Simulation summary

With HSE, we obtain for a titanium substitutional on silicon complexed with a silicon-on-nitrogen antisite in beta-Si$_3$N$_4$ (space group No. 176) (charge +3, spin 1, on the N site with 3 Si at a mean 1.74 Å, about Cs symmetry, nucleus: Si with 4 N at 1.70 to 1.76 Å, 2.8 Å from the atom with the most spin) (remark: the isotropic part lacks core polarization) a ²⁹Si isotropic hyperfine coupling constant of -1.38 MHz and an anisotropic HF interaction constant b for ²⁹Si (defined by A∥ = a + 2b) of -0.56 MHz.
With PBEsol ΔSCF on HSE06 geometries, we obtain for an O atom (bonded to 2 Si at 1.61 to 1.63 Å with an angle of 142°; 3.0 Å from the defect's centre; 1.3 Å into the amorphous SiO2 from the interface) at a Si dangling bond (backed by three O) (charge 0; spin moment 1 μB; 1.2 Å into the amorphous SiO2 from the interface) in a stack of SiO$_2$-covered Si(111) (model #2) (remark: atoms' shifts narrowly missed their lab check; one small model of the interface) an initial-state O 1s binding energy shift relative to the same atom in the defect-free structure of 0.05 eV and a final-state contribution to the O 1s core-level shift relative to the same atom without the defect of -0.06 eV.
With optB88-vdW//rev-vdW-DF2, we obtain for the step CCHCHCHC* → CHCHC* + CHC* on the θ phase of CuAl$_2$, (101) facet, Al/Cu-terminated (remark: the same calculation in rev-vdW-DF2 missed its lab check; the barrier may be too low, as DFT didn't follow the whole path) a transition-state energy relative to the adsorbed reactant of 1.25 eV.
With r2SCAN+rVV10 on rescaled rev-vdW-DF2 geometries, we obtain for Sc in place of one Ti atom 0.6 Å below the Si/Ti-terminated C54-TiSi2(131) surface (axes a < b < c) (remark: the same calculation in rev-vdW-DF2 missed its lab check on pure metals) an E$_f$(Sc_Ti) with respect to solid Sc and Ti of 0.26 eV and an energy of the impurity at this site relative to the same kind of site 4.6 Å deep (negative means more stable here) of -0.55 eV.
Calculations on the MgO(100)-supported Nb_5 cluster (bare support) (most stable structure located, not reacted with the substrate) with GGA-PBEsol (remark: the same calculation in r2SCAN+rVV10 missed its lab check; the program warned about an electronic state) yield an average binding energy per atom of the supported cluster, free-atom reference (positive = bound) of 5.11 eV.
Calculations on an yttrium substitutional on lanthanum complexed with an yttrium substitutional on lanthanum in A-La$_2$O$_3$ (charge -1, spin 1/2, about C1 symmetry, nucleus: La with 7 O at 2.34 to 2.93 Å, 3.79 Å from the atom with the most spin) with r2SCAN on HSE06 geometries (remark: the defect's images may have set the spin's place; the isotropic part lacks core polarization) yield an A$_{iso}$(¹³⁹La) of 3.18 MHz and a ¹³⁹La dipolar hyperfine term A$_{dip}$ (A∥ = A$_{iso}$ + 2A_dip) of 4.72 MHz.
With RPBE//rev-vdW-DF2, we obtain for atomic H on the (110) facet of RhAl terminated by both Al and Rh, precovered with 4.9 AlCl per square nanometre (1.01 nm² surface supercell) (remark: the same calculation in rev-vdW-DF2 missed its lab check on clean surfaces) a formation energy relative to H$_2$(g) of -0.20 eV and an adsorption energy penalty vs. the clean surface (positive = weaker binding) of 0.16 eV.
Calculations on the oxygen vacancy near the interface between HfO$_2$ and Ga-terminated GaAs(001) (0.1 Å into the GaAs from interface 1, the upper cation-terminated (001) face of GaAs against HfO2, total charge 0, reaction: the O vacancy + H2 → 2 H on its cations) with r2SCAN + harmonic transition-state theory (remark: one path at one site in one model; only H's modes are counted; no tunnelling; not checked against measurements) yield a hydrogen-to-deuterium isotope effect on the forward reaction rate at 125 °C of 2.6 and a hydrogen-to-deuterium isotope effect on the forward reaction rate at 400 °C of 2.2.
With r²SCAN, we obtain for a hydrogen interstitial complexed with a monovacancy in cubic C (space group No. 227) (charge -2, Cs symmetry, local vibrational mode: the 2nd highest of 2, a bend or wag of H across its bond to C) (remark: may depend on the cell's size and k-points) a ν$_{harm}$ of 1453 cm⁻¹ and a harmonic frequency with ¹³C replacing one ¹²C atom 1.10 Å from the defect's H of 1449 cm⁻¹.
Calculations on a barium substitutional on hafnium in monoclinic HfO$_2$ (charge -1, spin 1/2, about C1 symmetry, nucleus: Hf with 7 O at 2.04 to 2.21 Å, 2.16 Å from the atom with the most spin) with DD-PBE0 on HSE06 geometries (remark: this charge is never the stable one; the isotropic part lacks core polarization) yield an isotropic hyperfine coupling constant of ¹⁷⁷Hf of -9.26 MHz and a ¹⁷⁷Hf anisotropic hyperfine parameter b (A∥ = a + 2b) of -0.49 MHz.
With PBEsol ΔSCF on r2SCAN+rVV10 geometries, we obtain for a C atom (in C4H10Al; bonded to 2 H, C and Al; one of 2 alike) of reacted AlEt3 (split into C4H10AlF (with F from the slab, on F) and C2H5 (on Si)) on F/Si(100)-(2×1) (1 ML, one F per dimer atom) (surface concentration Γ = 0.85 nm⁻²) (remark: its lab check passed, but had no case like this; other products may be lower) a C 1s binding energy (referenced to the vacuum level of the adsorbate-free surface, calibrated to one measured line) of 289.01 eV.
Calculations on the reaction Ir(acac)(CO)2* + O* → Ir(CH3C(O)CC(CH3)O)(CO)2* + OH* on Ir(211) precovered with 7.7 O per nm² (1.82 nm² cell, acac: acetylacetonate) with rev-vdW-DF2 (remark: this method missed its lab check on clean surfaces' barriers) yield a transition-state destabilisation relative to the clean surface, both energies referenced to the gas (positive = less stable) of 1.68 eV.
Calculations on the reaction Si-H* + InMe3 → Si-InMe2* + CH4 (ligand exchange on a hydrogen-ended surface) on H-terminated Si$_{0.5}$Ge$_{0.5}$(100)-(2×1) with one H per dimer atom (surface cell area 1.22 nm²) with transition-state theory on rev-vdW-DF2//r2SCAN+rVV10 (remark: not checked against measurements; one random arrangement of the alloy) yield a log10 of the rate coefficient in s⁻¹ for crossing the barrier out of the adsorbed state at 300 °C of 3.8 and a log10 of the rate coefficient in s⁻¹ for crossing the barrier out of the adsorbed state at 400 °C of 5.1.
Calculations on a chromium substitutional on carbon in orthorhombic Si$_2$CN$_4$ (space group No. 41) with DD-RSH-CAM (remark: this method missed its lab check on levels) yield an emission FWHM at 300 K for hole capture in charge state -1 of 0.63 eV.
With transition-state theory on RPBE//r2SCAN+rVV10, we obtain for the reaction O-H* + WF6 → O-WF5* + HF (first ligand exchange) on monoclinic ZrO$_2$(001) hydroxylated to 7.5 bridging OH/nm² (1.07 nm² surface cell) (remark: r2SCAN+rVV10 missed its lab check on barriers) a log10 reaction rate (s⁻¹ per free site, from the gas, 1 Torr, 200 °C) of -14.2, a log10 reaction rate (s⁻¹ per free site, from the gas, 1 Torr, 300 °C) of -11.7 and a log10 reaction rate (s⁻¹ per free site, from the gas, 1 Torr, 400 °C) of -10.0.
Calculations on one Hf atom on free-standing monolayer GaSe with one Se vacancy in the upper face with HSE06+rVV10 on r2SCAN+rVV10 geometries (remark: the same calculation in r2SCAN+rVV10 missed its lab check; the highest hop lies on one face, not in the crossing) yield a ΔE$_{TS}$ for atom permeation, referenced to the gas-phase atom of -2.46 eV and a transition-state energy of through-layer migration, adatom on the pristine layer as reference of -1.50 eV.
Calculations on the band of the O-H stretch of OH bonded to Hf and Si (one mode per cell) at the reacting site after the step Hf-O-H* + Hf(NMe2)4 → Hf-O-Hf(NMe2)3* + HNMe2 (earlier: HfCl4 binds at O-H and loses Cl as HCl, then H2O replaces the grafted group's Cl with OH, releasing HCl (three times)) on hydroxylated α-cristobalite SiO$_2$(101) (single silanols, 4.9 OH/nm²) (1.6 nm² supercell) with rev-vdW-DF2 (remark: such values missed their lab check in r2SCAN+rVV10; the product may have lower forms) yield a ν̃_harm of 3482 cm⁻¹.
With r²SCAN, we obtain for a bismuth substitutional on phosphorus in hexagonal MoP (space group No. 187) (Δμ$_i$ ≤ 0 and vacancy E$_f$ ≥ 0 as the only bounds on the rich limits, no limits from other compounds) (remark: not checked against measurements) a heat of solution of bulk bismuth at the Mo-rich limit of 3.29 eV and a heat of solution of bulk bismuth at the P-rich limit of 4.70 eV.
Calculations on a zirconium substitutional on gallium in cubic ordered Ga$_{0.875}$Al$_{0.125}$As (space group No. 216) (ordered-alloy host, Wyckoff position 24g, coordinated by 4 As atoms (mean bond length 2.46 Å)) with r2SCAN with HSE06 band edges (remark: this method missed its lab check) yield a highest thermodynamically stable charge state of 1 e and a lower limit of the stable charge states of 0.00 e.
With LC-ωPBE-D3(BJ)/SMD//B3LYP-D4, we obtain for the NH$_3$-promoted aqueous-phase hydrolysis of the Si-O linkage in the Si(OH)F$_2$-OSi(OH)$_3$ cluster representing SiO$_2$ (plus 3 explicit H2O, etchant conc. 1 M, proceeding associatively) (remark: this method missed its lab check) a Gibbs free energy of the reactant complex relative to the separated reactants at 25 °C of -14.4 kJ/mol, an activation free energy ΔG‡ from the isolated reactants to TS1 at 25 °C (H transfer with formation of the Si-O bond) of 9.3 kJ/mol, a free energy of the adduct intermediate relative to the isolated reactants at 25 °C of -32.3 kJ/mol, a ΔG(isolated reactants → transition state 2) for cleavage of the Si–O bond at 25 °C of 25.3 kJ/mol and a free energy of the product complex with respect to the isolated reactants at 25 °C of -4.6 kJ/mol.
With GGA-PBEsol, we obtain for cubic BP (space group No. 216) (pure shear stress on the (111) plane in the [$\bar{1}$$\bar{1}$2] direction) (remark: the same calculation in r2SCAN missed its lab check) a τ$_{ideal}$ (true shear stress, first peak) of 36.6 GPa.
With HSE06 on r2SCAN geometries, we obtain for an Ge atom inserted into amorphous Si$_2$N$_2$O (mean over the most stable site of each cell) (remark: not checked against measurements; a learned potential made the glass; the guest binds to a flaw of the glass in some cells) a (+2/0) CTL above the VBM of 1.65 eV.
Calculations on diffusion of phosphorus along the Σ5 (210)[001] symmetrical tilt grain boundary in body-centered cubic molybdenum with r²SCAN (remark: this method missed its lab check; may depend on the cell's width) yield a ΔE$_{int}$ for P (interstitial or interstitialcy, relative to the most stable P state there) of 1.16 eV.
With HSE, we obtain for an In vacancy near the heterointerface of In$_{0.5}$Ga$_{0.5}$As grown pseudomorphically on InP(001) (5.1-Å depth into In$_{0.5}$Ga$_{0.5}$As relative to interface 1, bonded to 4 As atoms) (remark: one site in one model) a total spin moment in charge state -2 of 1 μ_B, a shortest As···As separation across the vacancy, charge state -2 of 3.54 Å and a maximum Hirshfeld spin moment on a single atom (As), charge state -2 of 0.52 μ_B.
Calculations on H interstitial in an a-HfO$_2$/a-SiO$_2$ stack sandwiched between TiN(001) electrodes, with an excess of 1.7 O atoms per nm² (4.0 Å from the electrode's outer plane at interface 1 (with the amorphous HfO2), in the amorphous HfO2, 8.6×10¹³ per cm²) with LAK (remark: one site in one model; includes a wider rearrangement of the stack; another form of the defect shifts it differently; only its sign was checked against measurements) yield an electron Schottky barrier shift (positive if the effective work function rises) of 0.00 eV.
With r2SCAN+rVV10, we obtain for the reaction B-N + CH3OH → B-OCH3 + H-N of one molecule with one B-N bond in amorphous SiBCN with 8 at.% H (Si$_{28}$B$_{24}$N$_{54}$C$_8$H$_{10}$ model) (for cleavage of one 1.46 Å bond selected for a low saddle-point energy, between the attacked B (bonded to 2 N, 1 C) and the leaving N (bonded to 1 B, 2 Si, at 109° and 114° to the bond)) (remark: this method missed its lab check on reaction energies; the glass is a bond-switching model; this glass's gap and easiest reactions may be those of defects; the attacked bond doesn't fully break) a product-state energy with the free molecule plus empty glass as the zero of energy (negative = more stable) of -0.88 eV.
With HSE06 on r2SCAN geometries, we obtain for β-Ga$_2$O$_3$ (C2/m) with 4.17% V occupancy of the Ga sublattice (N_V = 1.6×10²¹ cm⁻³) (periodically repeated neutral dopants, site with 6 O neighbors and point symmetry m, r2SCAN lattice constants of the pristine host, no SOC) (remark: not checked against measurements) an E − E$_{VBM}$ of the second-lowest majority-spin V d level in the conduction band, band average of 7.17 eV, a bottom of the second-lowest majority-spin V d level in the conduction band above the valence band edge of 6.81 eV, an upper edge of the second-lowest majority-spin vanadium d level in the conduction band above the valence-band maximum of 7.56 eV, a filling of the second majority-spin V d level counted up from the lowest, in the conduction band of 0.0 % and an on-site V contribution to the second-lowest majority-channel V d state in the conduction band of 54 %.
Calculations on a Mg atom (bonded to 6 C, and to N of the surface) of intact adsorbed MgCp2 on pristine TiN (100) facet (surface concentration Γ = 0.86 nm⁻²) with RPBE ΔSCF on r2SCAN+rVV10 geometries (remark: its lab check passed, but had no case like this; partly dissociated, with a bond stretched by over 18%; its calibration, in a metal, may not carry over) yield a Mg 2p3/2 core-level binding energy relative to E$_F$ (calibrated against one experimental peak) of 51.44 eV.
With HSE06 on r2SCAN geometries, we obtain for an H atom (of a hydroxyl; nearest O at 0.986 and 1.77 Å; its O has Ga at 2.00 Å (which has 5 O), In at 2.19 Å (5 O), In at 2.40 Å (6 O)) at interstitial H (charge +1; as a hydroxyl; nearest metals Ga at 2.5 Å, In at 2.6 Å, Ga at 2.6 Å, In at 2.7 Å and In at 2.9 Å) in In-Ga-O in the amorphous phase (In:Ga at. ratio 1:2) (remark: such values missed their lab check, which had only other elements; a learned potential made the glass) a C_Q(²H) of 0.229 MHz and an asymmetry parameter η of the electric field gradient tensor of 0.02.
Calculations on one Ne atom in a-Ta$_2$O$_5$ with transition-state theory on r2SCAN on r2SCAN+rVV10 geometries (remark: not checked against measurements; a learned potential made the glass; uncertain by an order of magnitude or more; a real film may be far more permeable; in some cells the top is approximate, as no saddle converged, or the barrier is only a lower bound for its path) yield a decadic logarithm of the gas permeability coefficient in mol/(m s Pa), low-concentration limit, 25 °C, median of 5 model cells of -39.4, a decadic logarithm of the gas permeability coefficient in mol/(m s Pa), low-concentration limit, 200 °C, median of 5 model cells of -30.0 and a decadic logarithm of the gas permeability coefficient in mol/(m s Pa), low-concentration limit, 400 °C, median of 5 model cells of -25.3.
Calculations on an O atom (of a hydroxyl; neighbours Ga at 1.96 Å (which has 5 O), In at 2.18 Å (6 O), Zn at 2.33 Å (5 O); H at 0.974 Å; 0.97 Å from the defect) at interstitial H (charge -1; as a hydroxyl; nearest metals Zn at 2.4 Å, Zn at 2.4 Å, Zn at 2.4 Å, Ga at 2.6 Å and In at 2.7 Å) in amorphous In-Ga-Zn oxide (In:Ga:Zn = 5:1:6) with LAK on r2SCAN geometries (remark: such values missed their lab check; a learned potential made the glass; it may ionize in a larger cell; metals trap two of the electrons, and in HSE06 such forms are almost never as stable as charge +1; includes a lasting rearrangement of the glass) yield a ¹⁷O QCC (C_Q) of -6.61 MHz and an asymmetry parameter η of the electric field gradient tensor of 0.56.
With LC-ωPBE-D3(BJ)/SMD//B3LYP-D4, we obtain for the SiH$_2$(OH)-SnH$_3$ + HO$_2$⁻ reaction in aqueous solution (Si–Sn bond oxidation, SiGeSn cluster model) (stepwise oxidative pathway, 1 M etchant, 3 added explicit waters) (remark: this method missed its lab check; the change with temperature is unreliable) a log10 of the reaction rate per bond in 1/s from the Eyring equation at 80 °C with 1 M etchant of 6.1.